First-principles data

According to DFT (PBE), F₈HfNa₃ (No. 63) (biaxial ε∥ = -4.5%, (010) plane) (remark: doubtful) has a shortest Hf–neighbor distance in the first coordination shell of 1.987 Å.
At the PBE+D3(BJ) level, HfSSe (No. 12) shows a shortest Hf–neighbor distance in the first coordination shell of 2.537 Å and a longest center-to-vertex distance in the Hf coordination polyhedron of 2.663 Å.
At the DFT (PBE) level, CaGe₄HfRu₄ (No. 12) shows a shortest Hf–neighbor distance in the first coordination shell of 3.152 Å and a longest center-to-vertex distance in the Hf coordination polyhedron of 3.591 Å.
According to DFT (PBEsol), Hf₅N₆Sn (No. 12) has a shortest Hf–neighbor distance in the first coordination shell of 2.200 Å and a longest center-to-vertex distance in the Hf coordination polyhedron of 2.312 Å.
At the DFT-LDA level, HfNbO₈V₂ (No. 10) shows a shortest Hf–neighbor distance in the first coordination shell of 2.027 Å and a longest center-to-vertex distance in the Hf coordination polyhedron of 2.072 Å.
According to DFT (PBE), HfMgO₇Si₂ (No. 5) has a shortest Hf–neighbor distance in the first coordination shell of 2.041 Å and a longest center-to-vertex distance in the Hf coordination polyhedron of 2.141 Å.
At the DFT (PBE) level, HfO₉Sr₃Ti₂ (No. 123) (+4.5% shear deformation between [100] and [001]) shows a shortest Hf–neighbor distance in the first coordination shell of 2.014 Å and a longest center-to-vertex distance in the Hf coordination polyhedron of 2.110 Å.
According to DFT (PBE), Hf₅N₇Zr₂ (No. 12) has a shortest Hf–neighbor distance in the first coordination shell of 2.233 Å and a longest center-to-vertex distance in the Hf coordination polyhedron of 2.286 Å.
According to DFT (PBE), HfTiNi2Si4 (Pm) has a shortest Hf–neighbor distance in the first coordination shell of 2.680 Å and a longest center-to-vertex distance in the Hf coordination polyhedron of 3.074 Å.
According to r2SCAN meta-GGA, HfTi3Si4 (Pm) has a shortest Hf–neighbor distance in the first coordination shell of 2.636 Å and a longest center-to-vertex distance in the Hf coordination polyhedron of 2.867 Å.
At the DFT (PBEsol) level, ordered Hf₀.₅Ti₀.₅VO₄ (No. 6) shows a shortest Hf–neighbor distance in the first coordination shell of 1.920 Å and a longest center-to-vertex distance in the Hf coordination polyhedron of 2.088 Å.
At the DFT (PBEsol) level, ordered Co₂Hf₀.₅Zr₀.₅Si₂ (No. 12) shows a shortest Hf–neighbor distance in the first coordination shell of 2.866 Å and a longest center-to-vertex distance in the Hf coordination polyhedron of 3.030 Å.
According to DFT (PBE), ordered Hf₀.₂₅Zr₀.₅Ti₀.₂₅Si (No. 6) has a shortest Hf–neighbor distance in the first coordination shell of 2.664 Å and a longest center-to-vertex distance in the Hf coordination polyhedron of 2.896 Å.
At the r2SCAN meta-GGA level, Hf8C3N3 (C2/m) shows a shortest Hf–neighbor distance in the first coordination shell of 2.186 Å and a longest center-to-vertex distance in the Hf coordination polyhedron of 2.317 Å.
At the DFT (PBE) level, GeHfN₄Pb₂ (No. 8) shows a shortest Hf–neighbor distance in the first coordination shell of 2.036 Å and a longest center-to-vertex distance in the Hf coordination polyhedron of 2.077 Å.
At the r2SCAN meta-GGA level, HfSnTe2Se2 (C2) shows a shortest Hf–neighbor distance in the first coordination shell of 2.510 Å and a longest center-to-vertex distance in the Hf coordination polyhedron of 2.744 Å.